Within DFT-PBEsol, the Sb_Sn defect (site 2 of 2) in TaPd12Sn3 (space group P4/mmm, tetragonal) (on 1 of 6 sublattice sites) is found to have a ΔE_sub of 0.70 eV. The (110) facet of Ga2GeS (space group I-42d, tetragonal) (4.0 Å thin film) was studied in DFT-r2SCAN, where its average nearest-neighbor distance equals 2.358 angstrom, its film thickness t from the outermost nuclear positions equals 3.130 angstrom and its shortest interatomic distance equals 2.293 angstrom. The (110) facet of MgTiAu4 (space group P4/mmm, tetragonal) (9.6 Å thin film) was studied in r2SCAN+SOC, where its N(E) within ~0.2 eV of EF equals 0.713 states/eV per atom. BeNaAgSiSe4 (space group I-4, tetragonal) was studied in DFT-r2SCAN, where its volume per atom equals 23.0 Å^3/atom.